Computed values

DFT (r2SCAN) run on CaTiPt2Zn (space group I-4m2) finished: elastic shear modulus = 26.1 GPa, Young's modulus = 72.8 GPa, Poisson's ratio ν = 0.39, density = 9.47 g/cm³, incompressibility K = 110 GPa, elastic anisotropy (universal index) = 0.66
DFT (r2SCAN) run on ScRuAgIn intermetallic (space group F-43m, cubic) finished: elastic shear modulus = 25.9 GPa, Young's modulus = 72.9 GPa, Poisson's ratio ν = 0.41, density = 8.69 g/cm³, incompressibility K = 130 GPa, elastic anisotropy (universal index) = 13
DFT (r2SCAN) run on VWNi6 intermetallic (space group Pmm2, orthorhombic) finished: elastic shear modulus = 99.0 GPa, Young's modulus = 263 GPa, Poisson's ratio ν = 0.33, density = 10.8 g/cm³, incompressibility K = 254 GPa, elastic anisotropy (universal index) = 0.54
DFT (r2SCAN) run on Ca3Si2O6(OH)2·2H2O (space group Cc, monoclinic) finished: elastic shear modulus = 35.2 GPa, Young's modulus = 91.5 GPa, Poisson's ratio ν = 0.30, density = 2.67 g/cm³, incompressibility K = 74.7 GPa, elastic anisotropy (universal index) = 0.41; vs experiment: density 2.62 g/cm³ (afwillite, given as specific gravity)
DFT (r2SCAN) run on Sr4Pd3Pt (space group Pmm2) finished: elastic shear modulus = 21.9 GPa, Young's modulus = 56.7 GPa, Poisson's ratio ν = 0.29, density = 6.67 g/cm³, incompressibility K = 45.6 GPa, elastic anisotropy (universal index) = 0.24
DFT (r2SCAN) run on Ba4AgBi3O12 (space group Im-3m) finished: elastic shear modulus = 57.3 GPa, Young's modulus = 148 GPa, Poisson's ratio ν = 0.29, density = 7.74 g/cm³, incompressibility K = 116 GPa, elastic anisotropy (universal index) = 0.08
r2SCAN+rVV10 run on C4H14F6N2O6P2U2 (space group P2_1/c, monoclinic) finished: elastic shear modulus = 19.5 GPa, Young's modulus = 51.1 GPa, Poisson's ratio ν = 0.31, density = 4.03 g/cm³, incompressibility K = 41.4 GPa, elastic anisotropy (universal index) = 1.5
DFT (r2SCAN) run on LaScIn (space group P4/nmm) finished: elastic shear modulus = 16.4 GPa, Young's modulus = 44.4 GPa, Poisson's ratio ν = 0.35, density = 5.48 g/cm³, incompressibility K = 50.0 GPa, elastic anisotropy (universal index) = 2.5
DFT (r2SCAN) run on half-Heusler BiPdSc (space group F-43m, cubic) finished: elastic shear modulus = 41.3 GPa, Young's modulus = 108 GPa, Poisson's ratio ν = 0.31, density = 8.84 g/cm³, incompressibility K = 96.5 GPa, elastic anisotropy (universal index) = 0.16
DFT (r2SCAN) run on thallium rhenium sulfide Tl2Re3S6 (space group C2/c, monoclinic) finished: elastic shear modulus = 21.2 GPa, Young's modulus = 54.5 GPa, Poisson's ratio ν = 0.29, density = 7.92 g/cm³, incompressibility K = 42.3 GPa, elastic anisotropy (universal index) = 0.64
DFT (r2SCAN) run on ScZr2Mn intermetallic (space group I4/mmm, tetragonal) finished: elastic shear modulus = 27.1 GPa, Young's modulus = 72.3 GPa, Poisson's ratio ν = 0.34, density = 5.49 g/cm³, incompressibility K = 73.6 GPa, elastic anisotropy (universal index) = 4.6
DFT (r2SCAN) run on yttrium iridium palladium silicide Y2IrPdSi4 (space group Amm2, orthorhombic) finished: elastic shear modulus = 50.7 GPa, Young's modulus = 135 GPa, Poisson's ratio ν = 0.33, density = 6.81 g/cm³, incompressibility K = 131 GPa, elastic anisotropy (universal index) = 0.19
DFT (r2SCAN) run on erbium ruthenium germanide Er3Ru4Ge13 (space group Pm-3n, cubic) finished: elastic shear modulus = 61.1 GPa, Young's modulus = 157 GPa, Poisson's ratio ν = 0.29, density = 8.55 g/cm³, incompressibility K = 122 GPa, elastic anisotropy (universal index) = 0.05
DFT (r2SCAN) run on iridium indium silicide Ir2InSi2 (space group I4/mmm, tetragonal) finished: elastic shear modulus = 29.6 GPa, Young's modulus = 83.7 GPa, Poisson's ratio ν = 0.42, density = 11.5 g/cm³, incompressibility K = 166 GPa, elastic anisotropy (universal index) = 3.8
DFT (r2SCAN) run on Ag2AsSe4Sn (space group P1, triclinic) finished: elastic shear modulus = 17.0 GPa, Young's modulus = 44.3 GPa, Poisson's ratio ν = 0.30, density = 6.43 g/cm³, incompressibility K = 35.0 GPa, elastic anisotropy (universal index) = 0.83
DFT (r2SCAN) run on IrTeSe2 (space group P1) finished: elastic shear modulus = 28.5 GPa, Young's modulus = 72.9 GPa, Poisson's ratio ν = 0.28, density = 8.13 g/cm³, incompressibility K = 50.1 GPa, elastic anisotropy (universal index) = 1.5